With LDA, we obtain for hexagonal Ni₃C (space group P6₃22, hexagonal) (+2.25% biaxial strain in the (10-10) plane, other dimensions held) a density of states within about 0.2 eV of the Fermi energy of 0.663 states/eV per atom.
Calculations on cubic ErOs₂ (space group Fd-3m, cubic) with PET-OMat-S (machine-learned potential) yield a speed of sound (longitudinal, polycrystalline) of 3.837 km s⁻¹, a transverse acoustic velocity vT in polycrystalline form of 1.270 km s⁻¹ and a ΘD (elastic) of 164.3 K.